crystal  space group  system  method  remark  result
diamond-cubic Ge  Fd-3m  vacancy of Ge next to interstitial Li, net spin 1 μB at charge -2 and 0 μB at charge -3  HISS  such values missed their lab check  vertical photoluminescence energy for electron capture at charge -2 0.08 eV; vertical photoionisation energy for hole release from charge state -2 0.98 eV
Si-I  -  C interstitial neighboring substitutional Sn, N↑ − N↓ equivalent to 1 μB at q = +1 and 0 μB at q = 0  DD-r2SCAN  such values missed their lab check  vertical photoluminescence energy for electron capture at charge +1 0.72 eV; vertical photoionization energy for electron emission from charge state 0 0.92 eV; vertical emission energy for radiative hole capture at charge state 0 0.23 eV; vertical photoionisation energy for hole release from charge state +1 0.43 eV